Computed values

formula	symmetry	theory	elastic-constant Debye temperature TD [K]
AlGaS3	R-3	LDA	433.4
BGaIn4Sb6	Cm	PET-OMAD-S (machine-learned potential)	203.3